ordered Mg0.75Hg0.25S0.25Te0.75 (Pmm2) (uniaxial [100] strain of -1%) was studied in PBEsol, where its lattice parameter along the a axis equals 4.408 Å, its b lattice parameter equals 8.955 Å, its cell length c equals 6.229 Å, its density equals 4.650 g/cm^3, its mean distance to the closest neighbouring atom equals 2.626 Å and its shortest bond length from S to its first coordination sphere equals 2.446 Å.
Within PBEsol, ordered GaTe0.5S0.5 (P4/mmm) (pressurized to 2 GPa) is found to have a lattice parameter along the a axis of 3.882 Å, a cell length c of 5.479 Å, a density of 6.014 g/cm^3, a mean distance to the closest neighbouring atom of 2.740 Å, a shortest bond length from Ga to its first coordination sphere of 2.740 Å and a distance from gallium to the furthest atom in its first coordination sphere of 2.745 Å.
Within rev-vdW-DF2, CuGeSb2S5 (P3m1) (under biaxial strain of +0.5% in the (0001) plane) is found to have a lattice parameter along the a axis of 3.814 Å, a cell length c of 14.85 Å, a density of 4.792 g/cm^3, a mean distance to the closest neighbouring atom of 2.619 Å, a shortest bond length from S to its first coordination sphere of 2.506 Å and a distance from sulfur to the furthest atom in its first coordination sphere of 2.879 Å.
Bi4AsO4I (C2/m) was studied in r2SCAN, where its lattice parameter along the a axis equals 13.02 Å, its b lattice parameter equals 3.916 Å, its cell length c equals 8.253 Å, its density equals 8.984 g/cm^3, its mean distance to the closest neighbouring atom equals 2.423 Å and its conventional unit-cell parameter β equals 104.6 degrees.
ordered W0.5Mo0.5Te2 (P-6m2) was studied in PBE+D3(BJ), where its lattice parameter along the a axis equals 3.497 Å, its cell length c equals 13.71 Å, its density equals 9.036 g/cm^3 and its mean distance to the closest neighbouring atom equals 2.720 Å.
Within PBEsol, Al5NiTi2 (P2) (pressurized to 4 GPa) is found to have a lattice parameter along the a axis of 4.679 Å, a b lattice parameter of 5.489 Å, a cell length c of 4.748 Å, a density of 4.128 g/cm^3, a mean distance to the closest neighbouring atom of 2.639 Å and a shortest bond length from Ti to its first coordination sphere of 2.620 Å.
Mn2IrBa3O9 (R3m) (under biaxial strain of -3% in the (0001) plane) was studied in PBEsol, where its lattice parameter along the a axis equals 5.454 Å, its cell length c equals 21.74 Å, its density equals 7.630 g/cm^3, its mean distance to the closest neighbouring atom equals 2.071 Å, its shortest bond length from Ba to its first coordination sphere equals 2.727 Å and its distance from barium to the furthest atom in its first coordination sphere equals 3.456 Å.
Within PBE, Si4GeC3 (P-43m) (uniaxial [111] strain of +2%) is found to have a lattice parameter along the a axis of 4.707 Å, a density of 3.520 g/cm^3, a mean distance to the closest neighbouring atom of 2.006 Å, a shortest bond length from Ge to its first coordination sphere of 2.221 Å, a distance from germanium to the furthest atom in its first coordination sphere of 2.234 Å and a ⟨ε_⊥⟩ of -0.310 %.